DFT results

α-cristobalite SiO2(101) with 4.9 single silanols per nm², recoil ejection of O from the surface, O atom 1.50 Å below the topmost atom, with 2 O-Si bonds to the surface, recoil along the outward surface normal, 1.63 nm² cell, 0 K | r2SCAN | mean length of its O-Si bonds to the surface (before the kick) 1.62 Å | q(O) of the kicked atom (Bader partitioning, before recoil) -1.61 e | avg. Bader charge (bonded Si neighbors, pre-kick) 3.24 e